First-principles data

[MACE-MPA-0 (machine-learned potential)] Pb2HgSe3 [Immm]: formation enthalpy = -0.38 eV per atom
[PET-MAD-S 1.6 (machine-learned potential)] hexagonal YPdHg [P-62m, No. 189]: formation enthalpy = -0.78 eV per atom
[PET-OMat-S (machine-learned potential)] HfMoSi [Pnma]: formation enthalpy = -0.70 eV per atom
[HSE06+BSE] wolframite-type gallium tantalate: refractive index n at 589 nm with electron-hole interaction = 2.261
[SCAN] cubic FrKGaAgCl6 [F-43m, No. 216] (remark: doubtful): hole effective mass (harmonic mean over directions) = 0.713 m_e
[r2SCAN] orthorhombic Ta4Ga3Al [Pmm2, No. 25], uniaxially strained by +1.5% along [001]: largest Ga–ligand distance in the first coordination shell = 2.964 Å, mean ε_trans = -0.397 %
[r2SCAN+rVV10] monoclinic PdSnSe4 [P21/c, No. 14]: formation enthalpy = -0.23 eV per atom
[LDA] tetragonal YCrCo6 [P4/mmm, No. 123] (remark: doubtful): incompressibility = 215 GPa
[r2SCAN] chromium(III) oxychloride (CrOCl), 2D sheet, uniaxially strained in-plane by -0.5%, normal to a shortest lattice vector: E_vac − E_CBM = 4.95 eV
[PET-MAD-S 1.6 (machine-learned potential)] Ti2TaAl3 [Cmmm]: mean atomic volume = 16.2 Å3/atom
[HSE06] trigonal MgZn2S3 [P-3m1, No. 164]: calculated band gap = 1.32 eV
[r2SCAN] PbNiBiF [P4/nmm]: N(E) within ~0.2 eV of E_F = 0.601 states/eV per atom
[r2SCAN] Pd5SnPb [P4/mmm]: mass density = 11.35 g/cm^3, ⟨d_NN⟩ = 2.779 Å, unit-cell parameter a = 4.052 Å, lattice parameter c = 7.644 Å, average Pb-site bond length (8 nearest neighbors) = 2.771 Å
[WC] cubic cuprous phosphide (Cu3P) [Pm-3m, No. 221] (remark: doubtful: the cell is unstable against strain in DFT): elastic stiffness c11 = 191.1 GPa, elastic stiffness c12 = 11.23 GPa, elastic stiffness c44 = -5.11 GPa
[EAM (force field)] tetragonal Co4Pd5 [I4/mmm, No. 139]: mean atomic volume = 13.3 Å3/atom
[LDA] trigonal TiReS4 [P-3m1, No. 164], under 2 GPa pressure: N(E) within ~0.4 eV of E_F = 0.648 states/eV per atom, near-E_F spin polarization = 3.31 %, maximum site-projected spin moment = 0.177 Bohr magnetons
[HSE06] rhombohedral Al4ZrTi2O12 [R-3, No. 148], uniaxially strained by -1.5% along [11-20]: calculated band gap = 4.85 eV
[LDA] tetragonal ZrRu5Si4 [P4/mmm, No. 123], [001]–[100] shear strain: +2.25%: N(E) within ~0.2 eV of E_F = 0.445 states/eV per atom
[MACE-MPA-0+D3(BJ) (machine-learned potential)] monoclinic LaAuO2 [P2/c, No. 13]: formation enthalpy = -2.27 eV per atom
[HSE06] cubic TaSTe [F-43m, No. 216]: mean atomic volume = 24.5 Å3/atom
[AK13] trigonal Na2BeGeSb2 [P3m1, No. 156]: optical constant k at λ = 193 nm = 1.887, mean long-wavelength refractive index = 2.889
[HSE06] orthorhombic Ag2ZnAlTe4 [Aem2, No. 39] (remark: doubtful: it includes the strain energy of another functional's geometry): energy relative to the ordered I-4 structure = 7.453 meV atom⁻¹
[rVV10] monoclinic C4H10Se [P21, No. 4], under 1 GPa pressure (remark: without LO-TO splitting): highest phonon wavenumber at q = 0 (without LO–TO splitting) = 3045 1/cm
[PBEsol] Na3BrI2 [Cm], P1 order (remark: doubtful): hole effective mass (harmonic mean over directions) = 1.367 m_e